Computed values

(010) F1 Li2 Mn1 O2 surface (Cc), 8.7 Å film
functional: LDA+U
electron affinity: 4.36 eV